DFT results

Formula  Symmetry  Case  Method  Remark  Result
Sc2SSeTe  -  free-standing 2D crystal  GGA-PBEsol  -  ionization energy 5.59 eV
GeBiSbSe4  R3m  -  LDA  doubtful: the gap is so narrow that the bands may be inverted  electron effective mass 0.13 electron masses